niobium selenide (Nb₂Se), two-dimensional crystal; vdW-DF-cx; workfunction: 3.98 eV
Ba2PtPd3Ga4 (space group C222), Si substituting for Ga (site 2 of 3), 1 in 12; r2SCAN-L (remark: doubtful: it includes the strain energy of another functional's geometry); energy of substitution: 0.34 eV
tetragonal silver mercury aluminum sulfide (AgHg₂AlS₄) (space group I4̄2m), (100)-oriented surface, 14.4 Å thick layer; HSE06 hybrid DFT; E_vac − E_VBM: 6.98 eV
tetragonal intermetallic YZnGa₃ (space group I4mm); PET-OMAD-S (machine-learned potential); formation energy per atom: -0.44 eV/atom